Within harmonic transition-state theory on optB88-vdW//rev-vdW-DF2, the loss of one H atom from adsorbed CH₂NH to the Ru(10-11) surface, leaving CHNH* and H* (remark: the same calculation in rev-vdW-DF2 missed its lab check on barriers) is found to have a log10 of the forward rate constant in s⁻¹ at 200 °C of 12.3, a log10 of the forward rate constant in s⁻¹ at 300 °C of 12.5, a log10 of the forward rate constant in s⁻¹ at 400 °C of 12.6, a log10 kb (s⁻¹ per site, unit coverages) at 300 °C of 7.3 and a log10 of the reactive sticking coefficient at 300 °C of 0.0. Within r2SCAN+rVV10, tBuOH adsorbed on α-quartz SiO2(0001) with 9.7 geminal silanols per nm² (coverage 0.70 per nm², intact) is found to have a deformation energy of the substrate of 0.33 eV, an E(adsorbate in adsorbed geometry) − E(relaxed free adsorbate) of 0.02 eV, a ΔE_int of the deformed adsorbate and slab of -1.11 eV and a nonlocal correlation contribution to the adsorption energy (dispersion) of -0.22 eV. Within DD-PBE0 on HSE06 geometries, a substitutional nickel dopant in Si (charge +1, spin 1/2, about C3v symmetry, nucleus: Si with 4 Si at 2.36 Å, 7.64 Å from the atom with the most spin, mean of 3 alike) (remark: sensitive to the k-mesh; the isotropic part lacks core polarization) is found to have an isotropic part of the ²⁹Si hyperfine tensor of -3.63 MHz and a ²⁹Si anisotropic HFCC A_aniso (A∥ = A_iso + 2A_aniso) of -1.33 MHz. An O atom (bonded to 3 In and 1 Ga at 1.93 to 2.53 Å) in amorphous In-Ga-Zn-O (In:Ga:Zn = 2:2:1) (defect-free, quenched sample 6) was studied in LAK on r2SCAN geometries (remark: such values missed their lab check; a learned potential made the glass), where its nuclear quadrupole coupling constant C_Q of ¹⁷O equals 3.19 MHz. Within DFT-LDA, Sr-substituted polar orthorhombic Hf₀.₅Zr₀.₅O₂ with Sr on 6.25% of cation sites and 3.12% of the O sites vacant to compensate it ((111) film at +2% biaxial strain, one quasi-random Hf15Zr15Sr2O62 cell) (remark: not checked against measurements; linear only in small fields) is found to have a mean strain-clamped static permittivity, electronic plus ionic of 28.2, a clamped out-of-plane dielectric constant of the film (static) of 30.3, a static dielectric constant along the long a axis at fixed strain of 24.8, a static dielectric constant along b at fixed strain of 27.1 and a static dielectric tensor component ε33 at fixed strain, with 3 along the polar axis c of 32.7. Within HSE06 on r2SCAN geometries, an In atom (bonded to 6 O; 3.08 Å from the defect) at interstitial H (charge -1; as a hydroxyl; nearest metals Ga at 2.3 Å, Ga at 2.5 Å, Zn at 2.8 Å, In at 2.9 Å and In at 3.0 Å) in InGaZnO₄ in the amorphous state (remark: such values missed their lab check, which had only other elements; a learned potential made the glass; it may ionize in a larger cell; metals trap two of the electrons, and in HSE06 such forms are almost never as stable as charge +1; includes a lasting rearrangement of the glass) is found to have a ¹¹⁵In quadrupolar coupling constant C_Q of -213 MHz. A surface Al atom (bonded to 2 F and 2 O, and to C of the adsorbate; 1.0 Å below the adsorbate-free surface's top heavy atom) beside intact adsorbed InMe3 on F/a-Al₂O₃ at 7.2 F atoms nm⁻² (coverage 0.90 per nm²) was studied in PBEsol ΔSCF on r2SCAN+rVV10 geometries (remark: its lab check passed, but had no case like this; one small patch, and a learned potential made the glass; the surface is metastable, as it has a lower form; at best metastable, as a reacted form is lower; a bond of the surface opens), where its Al 2p3/2 CLS relative to the substrate component equals -0.18 eV. the loss of one Cl atom from adsorbed Mo(CH₃)Cl₂ to the Mo(110) surface, leaving Mo(CH₃)Cl* and Cl* was studied in optB88-vdW//rev-vdW-DF2 (remark: this method puts whole depositions too far uphill), where its energy change of the surface reaction, each species adsorbed on its own equals -0.86 eV. H on P's site in zinc-blende InP (F-43m) (charge +2, H relaxed off the site, no free-carrier scattering, 1e20 defects/cm³) was studied in HSE06 (partly with r2SCAN force constants) + T-matrix and Boltzmann transport (remark: the same calculation in r2SCAN missed its lab check on dopants that give free carriers; the defect's scattering is probably a little low), where its average phonon-defect scattering rate at 0.5 THz due to force-constant changes only equals 0.29 ns⁻¹, its average phonon-defect scattering rate at 1 THz due to force-constant changes only equals 10 ns⁻¹, its average phonon-defect scattering rate at 1.5 THz due to force-constant changes only equals 99 ns⁻¹, its average phonon-defect scattering rate at 2 THz due to force-constant changes only equals 75 ns⁻¹ and its average phonon-defect scattering rate at 3 THz due to force-constant changes only equals 87 ns⁻¹. TiOsP (P-62m) (r2SCAN structure) was studied in LAK + Boltzmann transport with a constant relaxation time (remark: the same calculation in r2SCAN missed its lab check on Hall coefficients for a constant mean free path; a component's sign depends on the scattering that is assumed; so anisotropic that a polycrystal's value can lie far from the mean), where its ordinary low-field Hall coefficient RH for B ∥ a at 295 K (negative for electrons) equals -0.385 ×10⁻¹⁰ m³/C, its low-field ordinary RH (295 K, H ∥ c) equals 7.83 ×10⁻¹⁰ m³/C and its orientationally averaged weak-field ordinary Hall coefficient at 295 K equals 2.35 ×10⁻¹⁰ m³/C. Within one-shot HSE06 on r2SCAN+rVV10 orbitals and geometries, a t-HfO₂ (101) slab in vacuum (P42/nmc, 6 cation layers) (indexed on a 3.6 × 3.6 × 5.2 Å cell, bare, doped with 1 Zr for Hf per 45 Å² cell, dopants in the outermost cation layer) (remark: not checked against measurements; the doped film is only metastable) is found to have a solution energy (taking up monoclinic ZrO2 and giving off monoclinic HfO2) of -0.148 eV per Zr. The etch step (*Ge)3GeCl + H2O(g) + H2O(g) → (*Ge)3Ge(OH) + HCl(g) + H2O(g) (H2O replacing Cl, with a second H2O as the proton's relay) on Ge(111), with one Cl on each top Ge atom (1.25 nm² cell) was studied in rev-vdW-DF2//r2SCAN+rVV10 (remark: r2SCAN+rVV10 missed its lab check on barriers; a lower path may exist), where its activation energy from the adsorbed state equals 0.74 eV, its relative TS energy (separated reactants = 0) equals 0.31 eV, its transition-state energy relative to the adsorbed products equals 0.41 eV and its effective barrier (largest energy rise from an earlier to a later state along the pathway, including desorption) equals 0.97 eV. Within transition-state theory on optB88-vdW//r2SCAN+rVV10, the reaction [C6H6N]* + Hf(MeCp)2Me(OMe) → Me* + [C6H6N]Hf(MeCp)2(OMe) (Hf(MeCp)2Me(OMe) = methoxo(methyl)bis(methylcyclopentadienyl)hafnium) at a full inhibitor layer of aniline (bound by aniline + OH* → C6H6N* + H2O; 4.2 per nm²), less one molecule per cell, on a-HfO₂ (6.7 OH/nm²) (1.19 nm² cell, gas at 10 Pa) (remark: not checked against measurements; one patch of a glass that a learned potential made; with estimated vibrations) is found to have a log10 of the net rate per site in s⁻¹ at 150 °C, ignoring competing reactions of -18.9, a log10 of the net rate per site in s⁻¹ at 250 °C, ignoring competing reactions of -16.0 and a log10 of the net rate per site in s⁻¹ at 350 °C, ignoring competing reactions of -14.1. Within rev-vdW-DF2, subsurface interstitial H under the W(110) surface (1.8 H atoms/nm², most stable site 2.15 to 4.3 Å deep) (remark: this method missed its lab check on pure metals) is found to have an E_abs(H) vs. ½ H₂(g) (exothermic if < 0) of 0.95 eV and a ΔE relative to on-surface H of 1.68 eV. Within r2SCAN with semicore states, an O atom (bonded to 2 Ga at 1.81 to 1.82 Å) in amorphous In-Ga-Zn oxide (In:Ga:Zn = 1:3:2) (defect-free, quenched sample 5) (remark: such values missed their lab check; a learned potential made the glass; the sign means little, as η is near 1) is found to have a nuclear quadrupole coupling constant C_Q of ¹⁷O of -5.18 MHz. the decomposition of surface-bound Ni(CH₂CHCH₂)₂ to surface-bound Ni(CH₂CHCH₂) and CH₂CHCH₂ on silicon-terminated NiSi₂(111) was studied in harmonic transition-state theory on rev-vdW-DF2 (remark: this method missed its lab check on barriers), where its log10 of the forward rate constant in s⁻¹ at 200 °C equals 11.3, its log10 of the forward rate constant in s⁻¹ at 300 °C equals 11.7, its log10 of the forward rate constant in s⁻¹ at 400 °C equals 11.9, its log10 kb (s⁻¹ per site, unit coverages) at 300 °C equals 7.7 and its log10 of the reactive sticking coefficient at 300 °C equals 0.0.